formula & symmetry & system & theory & remark & result \\
\hline
wurtzite Al$_{0.67}$Sc$_{0.33}$N with Be on 12.5% of the cation sites and compensating vacancies on 4.17% of the N sites & - & stress-free, single Al$_{26}$Sc$_{16}$Be$_{6}$N$_{46}$ special quasirandom structure, collective polarization reversal through the hexagonal-BN-like intermediate & r2SCAN & not checked against measurements & ferroelectric switching energy barrier 124.8 meV per formula unit; total energy change on polarization reversal with the dopant configuration frozen 36.4 meV per formula unit; spontaneous polarisation along c, taken as half the switched charge 96.1 μC cm⁻² \\
C$_{2}$H$_{2}$(ads) → 2 CH(ads) on Ir(111) with 16.5 preadsorbed Si atoms per nm² & - & slab area 1.03 × 10⁻¹⁴ cm² per cell & harmonic transition-state theory on optB88-vdW//rev-vdW-DF2 & the same calculation in rev-vdW-DF2 missed its lab check on clean surfaces' barriers; the surface itself rearranges; the layer has a lower arrangement that the search missed; the layer is metastable & lg(k$_{fwd}$/s⁻¹) at 200 °C -5.9; lg(k$_{fwd}$/s⁻¹) at 300 °C -2.5; lg(k$_{fwd}$/s⁻¹) at 400 °C -0.1 \\
zinc-blende GeSi & F$\bar{4}$3m & point defect Ru$_{\mathrm{Ge}}$, ordered host, 1×10²⁰ defects per cm³ in charge state 0 & PBEsol (partly with r2SCAN force constants) + T-matrix and Boltzmann transport & the same calculation in r2SCAN missed its lab check; from a small supercell, whose images affect the defect strongly; the real, disordered material conducts heat much less well & average inverse relaxation time for phonon-defect scattering at 0.5 THz (force-constant change ΔK only) 0.0095 ns⁻¹; average inverse relaxation time for phonon-defect scattering at 1 THz (force-constant change ΔK only) 0.14 ns⁻¹; average inverse relaxation time for phonon-defect scattering at 1.5 THz (force-constant change ΔK only) 0.74 ns⁻¹; average inverse relaxation time for phonon-defect scattering at 2 THz (force-constant change ΔK only) 4.2 ns⁻¹; average inverse relaxation time for phonon-defect scattering at 3 THz (force-constant change ΔK only) 46 ns⁻¹; average inverse relaxation time for phonon-defect scattering at 4 THz (force-constant change ΔK only) 44 ns⁻¹ \\
Ge(110) surface with its remaining dangling bonds terminated by H & - & reaction SiH3* + H* → SiH2* + H2(g) (elimination from an adsorbed fragment; the group's H leaves with the other site's H) at two bonded surface atoms (Ge-SiH3 and Ge-H), slab model with a 1.36 nm² lateral cell & HSE06-D3(BJ)//r2SCAN+rVV10 & not checked against measurements & ΔE$_{rxn}$ (separated products, best site found) 1.66 eV \\
bare W(110) & - & (cyclopentadienyl)tris(dimethylamido)hafnium adsorbed on a full inhibitor layer of acetic acid (bound by AcOH → C2H3O2* + ½ H2; 7.4 per nm²), less one molecule per cell,, 1.48 nm² cell & r2SCAN+rVV10 & - & minimum molecule–inhibitor H–H distance 2.25 Å; h(Hf) of the precursor above the uppermost heavy atom of the unperturbed layer 4.5 Å; net Bader charge on the adsorbed molecule 0.01 e \\
perovskite-phase CaTiO$_{3}$ & - & (001) film clamped to the lattice of LaNiO3, space group P21/m, pseudocubic axes a ≤ b, single domain at 0 K and fixed strain & PBEsol & the same calculation in r2SCAN+rVV10 missed its lab check; a very soft mode makes the permittivity uncertain normal to the film; functionals disagree over twofold along one direction; its symmetry isn't settled; r2SCAN+rVV10 overestimates undoped CaTiO3's permittivity & smallest principal value of the zero-frequency dielectric tensor 385; intermediate principal static dielectric constant 481; largest principal static dielectric constant 5780 \\
diamond cubic Si & Fd-3m & Ge on Si's site next to interstitial Fe, charge +1, spin 3/2, about Cs symmetry, nucleus: Si with 4 Si at 2.35 to 2.39 Å and 1 Fe at 2.78 Å, 2.78 Å from the atom with the most spin, mean of 2 alike & PBEsol on HSE06 geometries & the isotropic part lacks core polarization & isotropic ²⁹Si hyperfine parameter A$_{iso}$ -4.85 MHz; silicon-29 dipolar hyperfine coupling constant (A∥ − A$_{iso}$)/2 0.74 MHz \\
rutile-phase TiO$_{2}$ containing 1 La in place of Ti and 1 F in place of O per 16 formula units & - & lowest-energy arrangement identified, zero stress, space group Cm (No. 8), axes of the ideal rutile cell with a ≤ b & LDA & not checked against measurements; the rutile cell is partly reconstructed; the rutile cell can't hold a distortion that may lower it; the cell is polar, so this may be a frozen ferroelectric's response; undoped rutile TiO2 comes out much too soft; includes local shifts around the defects & formal-charge ionic polarization 9.8 μC cm⁻² \\
reaction of adsorbed Al(CH$_{3}$CH(CH$_{2}$)CH$_{3}$)3 with adsorbed TiF$_{4}$ to form adsorbed Al(CH$_{3}$CH(CH$_{2}$)CH$_{3}$)3F and TiF$_{3}$ on the Al-terminated (110) surface of γ-TiAl & - & - & optB88-vdW//rev-vdW-DF2 & the same calculation in rev-vdW-DF2 missed its lab check; a lower path, on which other bonds change too, may exist; a much lower path may exist; further bonds break past the saddle & activation energy relative to the separately adsorbed reactants 2.07 eV \\
polar orthorhombic HfO$_{2}$ (space group Pca2_1) with 3.12% of the cations replaced by Gd and 1.56% of the anions replaced by F & - & σ = 0, Hf$_{31}$GdO$_{63}$F SQS (one configuration), lowest path found for P reversal of 32 f.u., no constraint on the path & r2SCAN+rVV10 & 4f levels left out & V‡ per cation site 33.12 Å3; theoretical energy band gap (at the transition state) 5.00 eV \\
clean NiAl(110) surface & - & surface Al atom (bonded to 6 Ni and 4 Al, and to O of the adsorbate; 0.1 Å above the adsorbate-free surface's top heavy atom) beside intact adsorbed H2O, 1.08 nm⁻² coverage & r2SCAN ΔSCF on r2SCAN+rVV10 geometries & its lab check passed, but had no case like this & aluminum 2p3/2 core-electron binding energy shift (ΔCEBE) from the same level in the substrate 0.43 eV; initial-state component of the Al 2p3/2 binding energy shift with respect to the substrate line 0.53 eV; core-hole screening contribution to the Al 2p3/2 BE shift relative to the substrate signal -0.10 eV \\
gas-phase dissociative ionization e⁻ + SbHMe2 → SbMe2⁺ + H + 2 e⁻ & - & - & r2SCAN-D4//ωB97X-D3(BJ) & not checked against measurements & thermochemical threshold E$_{th}$(0 K) 10.34 eV \\
tantalum mononitride & P$\bar{6}$m2 & point defect O$_{\mathrm{i}}$, P_O$_{2}$ = 1 bar, solid solution only, compounds not considered & r2SCAN+rVV10 on rescaled r2SCAN geometries & not checked against measurements & base-10 logarithm of the solid solubility of oxygen at 100 °C in atoms per matrix atom -6.7; base-10 logarithm of the solid solubility of oxygen at 400 °C in atoms per matrix atom -6.1; base-10 logarithm of the solid solubility of oxygen at 800 °C in atoms per matrix atom -5.8 \\
Nb(110) with 0.8 Br per nm² on its terrace & - & etch step *NbBr + *Br → NbBr2(g) (the Nb is an adatom, and takes Br from the terrace), 1.23 nm² cell & r2SCAN+rVV10 & the open-shell product is less sure & zero-point contribution to ΔE$_{rxn}$ to the separated products -0.04 eV \\
beta-trisilicon tetranitride & - & (V$_{\mathrm{N}}$–Si$_{\mathrm{N}}$) defect complex, 3-fold Si-coordinated N site (mean distance 1.74 Å) and 3-fold Si-coordinated N site (mean distance 1.74 Å), total magnetic moment 0 μB for q = 0 and 1 μB for q = -1, metastable configuration for q = 0 & r2SCAN + one-dimensional multiphonon theory with HSE06 coupling & one charge is never the lowest (negative U); other routes probably dominate; such values missed their lab check badly, and real capture can be far faster & direct nonradiative multiphonon hole capture cross section at T = 300 K, initial charge state -1 4.6e-20 cm² \\
amorphous MoO$_{3}$ with an OH density of 4.1 nm⁻², as a model of native Mo oxide & - & reaction O-H* + MoO2Cl2 → O-MoO2Cl* + HCl, 1.46 nm² of surface per supercell & r2SCAN+rVV10 & this method missed its lab check on barriers; from a constrained structure, not a true saddle; one patch of a glass that a learned potential made & ΔE‡ (from the adsorbed state) 0.96 eV; transition-state energy relative to the separated reactants 0.02 eV \\
single Mo adatom on one layer of pseudomorphic Ru on Cu(111) & - & - & transition-state theory on r2SCAN+rVV10 & not checked against measurements; the adatom is partly embedded, or the surface buckles under it; the slab's magnetism may be an artefact; the added element's arrangement is assumed; the prefactor is assumed, and may be tenfold off & hopping rate per path in the easiest direction at 25 °C 0.096 s⁻¹; hopping rate per path in the easiest direction at 100 °C 72 s⁻¹; hopping rate per path in the easiest direction at 250 °C 150000 s⁻¹; hopping rate per path in the easiest direction at 400 °C 1.1e+07 s⁻¹ \\
O vacancy with added 2 H near the interface of HfO2 on Si(001) & - & 0.3 Å into the amorphous HfO2 from interface 1, the upper (001) face of Si against HfO2 & HSE06 & one site in one model; the passivant doesn't stay bonded at the defect; its depth differs with its charge & total spin magnetic moment (q = +4) 0.00 μ_B \\
the transition state of the gas-phase ligand exchange MoOF4 + AlH3 → MoH(O)F3 + AlH2F & - & singlet path, step 2 of 2 & ωB97X-D3(BJ) & - & distance between the Al and F atoms that become bonded in the reaction 1.72 Å; Mayer bond order for the aluminum–fluorine bond established in the course of the reaction 0.79 \\
amorphous InGaZnO_x (In/Ga/Zn molar ratio 3/1/2) & - & In atom (neighbours O at 2.05, 2.15, 2.21 and 2.50 Å; H at 1.78 Å; nearest metal Zn at 3.31 Å; 1.78 Å from the defect) at an O vacancy holding one H (charge +1; as H on metal; the missing O was bonded to 2 In and 1 Ga; nearest metals In at 2.0 Å, In at 2.4 Å, Ga at 2.4 Å, Ga at 3.2 Å and Zn at 3.5 Å) & LAK on r2SCAN geometries & such values missed their lab check, which had only other elements; a learned potential made the glass; the sign means little, as η is near 1 & ¹¹⁵In quadrupolar coupling constant C_Q -241 MHz; η (EFG) 0.91 \\
ligand substitution in aqueous medium according to [Ni(C$_{2}$H$_{3}$O$_{2}$)(H$_{2}$O)$_{5}$]⁺ + C$_{2}$H$_{3}$O$_{2}$⁻ → [Ni(C$_{2}$H$_{3}$O$_{2}$)$_{2}$(H$_{2}$O)$_{3}$] + 2 H$_{2}$O & - & ligand, in any protonation state: acetate & PBE0-D3(BJ)/SMD//B3LYP-D4 with 12 explicit outer waters & the same calculation in ωB97M-V/SMD missed its lab check; the method's mean absolute error on like measurements is 2.2 log units & log10 K$_{assoc}$ at T = 25 °C 0.7 \\
gas-phase reaction SeH(OSiMe3) → Se + SiMe3(OH) & - & - & PBE0-D3(BJ) & not checked against measurements; the products need a change of spin & ΔH‡_298K for a single step 167.3 kJ mol⁻¹; single-step entropy of activation, ΔS‡, at 298 K and 1 bar -4 J/(mol K) \\
WAs2 & C2/m & r2SCAN structure, axes b < c < a & r2SCAN + Boltzmann transport with a constant mean free path & not checked against measurements & transverse ordinary magnetoresistance Δρ/ρ$_{0}$ (three-axis mean, B × mean free path = 100 T·nm) 1.3 %; transverse ordinary magnetoresistance Δρ/ρ$_{0}$ (three-axis mean, B × mean free path = 1000 T·nm) 48 %; longitudinal orbital MR (three-axis average, field × mean free path = 100 T nm) 0.71 %; longitudinal orbital MR (three-axis average, field × mean free path = 1000 T nm) 22 % \\
polar orthorhombic (Pca21) Hf0.5Zr0.5O2 with Nb on 6.25% of the cation sites and N on 3.12% of the anion sites & - & stress-free, one quasi-random Hf15Zr15Nb2O62N2 cell, uniform polarization reversal with the polar and spacer layers swapping roles & r2SCAN+rVV10 & another path to the same state is lower & V‡ per cation site 35.61 Å3; theoretical energy band gap (at the transition state) 3.81 eV \\
niobium monoarsenide & I4$_{1}$md & - & RPBE on rescaled r2SCAN geometries & not checked against measurements & area-normalised bulk conductance in the ballistic limit ([010] direction, 300 K) 0.0535 ×10¹⁵ S/m² \\
methylated amorphous SiO2 (a model of SiOCH), with 2.8 Si-CH3 and 1.4 OH per nm² & - & reaction C2F3O2* + H2 → CF3COOH + H* at a full inhibitor layer of CF3COOH (bound by CF3COOH + OH* → C2O2F3* + H2O; 0.7 per nm²), 1.45 nm² cell & r2SCAN+rVV10 & this method missed its lab check on layers' densities and losses; one patch of a glass that a learned potential made; the slab may have a lower form & ΔE‡ (from the adsorbed state) 1.81 eV; transition-state energy relative to the separated reactants 1.73 eV; reaction energy from the separated reactants to the adsorbed products 0.71 eV; overall reaction energy, separated reactants to separated products 1.11 eV; ΔE$_{des}$ (gaseous product) 0.40 eV \\
C$_{2}$H$_{6}$ on the silicon-terminated PtSi(011) surface, Miller index referred to axes b < a < c & - & - & rev-vdW-DF2 & - & intramolecular C–H bond length of the adsorbed species 1.10 Å; C–C bond length in the adsorbate 1.52 Å \\
Hf$_{0.5}$Zr$_{0.5}$O$_{2}$:Eu (Pca2₁, 6.25% cation-site substitution, 1.56% of O sites vacant for charge balance) & - & stress-free, one Hf$_{15}$Zr$_{15}$Eu$_{2}$O$_{63}$ SQS, monodomain, 1 = long axis, 3 = polarization direction with fluorite as the nonpolar reference & r2SCAN+rVV10 & not checked against measurements & 33 component of the piezoelectric stress tensor e -1.55 C m⁻²; 31 component of the piezoelectric stress tensor e -1.41 C m⁻²; 32 component of the piezoelectric stress tensor e -1.68 C m⁻²; 15 component of the piezoelectric stress tensor e -0.21 C m⁻²; 24 component of the piezoelectric stress tensor e 0.65 C m⁻² \\
Al-terminated Al$_{3}$Ta(110) surface with one Al atom at 1.1 Å depth replaced by Sn & - & - & rev-vdW-DF2 & this method missed its lab check on pure metals & energy to substitute tin for aluminum, with solid α-tin and solid aluminum as reservoirs 0.68 eV; segregation energy ΔE$_{seg}$ referenced to a like site 4.0 Å beneath the surface (negative values favour this site) -0.66 eV \\
gas-phase reaction TiH4 + H2O → TiH3(OH) + H2 & - & - & ωB97M-V//PBE0-D3(BJ) & not checked against measurements & ΔH$_{rxn}$ at 298 K -193.3 kJ mol⁻¹; reaction Gibbs free energy at 298 K and 1 bar -194 kJ mol⁻¹; reaction Gibbs free energy at 500 K and 1 bar -194 kJ mol⁻¹; reaction Gibbs free energy at 700 K and 1 bar -194 kJ mol⁻¹ \\
β-Ga2O3 & C2/m & Ge on Ga's site, tetrahedral Ga site, charge +1, no free-carrier scattering, 1e20 defects/cm³ & PBEsol (partly with r2SCAN force constants) + T-matrix and Boltzmann transport & the same calculation in r2SCAN missed its lab check on dopants that give free carriers; the defect's scattering is probably a little low & average inverse relaxation time for phonon-defect scattering at 1.5 THz (force-constant change ΔK only) 0.20 ns⁻¹; average inverse relaxation time for phonon-defect scattering at 2 THz (force-constant change ΔK only) 1.2 ns⁻¹; average inverse relaxation time for phonon-defect scattering at 3 THz (force-constant change ΔK only) 5.1 ns⁻¹; average inverse relaxation time for phonon-defect scattering at 4 THz (force-constant change ΔK only) 16 ns⁻¹; average inverse relaxation time for phonon-defect scattering at 6 THz (force-constant change ΔK only) 21 ns⁻¹ \\
non-crystalline InGaZnO$_{4}$ formed by cooling at 270 kelvin per picosecond & - & In atom (bonded to 5 O; 2.48 Å from the defect) at an O vacancy holding one H (charge +1; as H on metal; the missing O was bonded to 1 In and 2 Ga; nearest metals Ga at 1.8 Å, Ga at 2.0 Å, In at 2.5 Å, In at 3.2 Å and Zn at 3.2 Å) & HSE06 on r2SCAN geometries & such values missed their lab check, which had only other elements; a learned potential made the glass; includes a lasting rearrangement of the glass & ¹¹⁵In quadrupolar coupling constant C_Q -340 MHz \\